Simulation summary

## monoclinic GeRu2Si in P21, #4, biaxially strained by -1.2% in the (010) plane
DFT (r2SCAN) results
longest Ru–X distance (X = first-shell neighbor): 2.954 angstrom
(010) out-of-plane strain: 1.398 %

## orthorhombic O3RuSr in Imma, #74, biaxially strained by -1% in the (010) plane
DFT (r2SCAN) results
longest Ru–X distance (X = first-shell neighbor): 1.999 angstrom
(010) out-of-plane strain: 0.690 %

## orthorhombic CuRu4 in Immm, #71, biaxially strained by +1.2% in the (001) plane
DFT (r2SCAN) results
longest Ru–X distance (X = first-shell neighbor): 2.737 angstrom
(001) out-of-plane strain: -0.869 %

## orthorhombic Ir2O8RuW in Cmm2, #35, +1% [100] uniaxial strain
DFT (r2SCAN) results
longest Ru–X distance (X = first-shell neighbor): 2.037 angstrom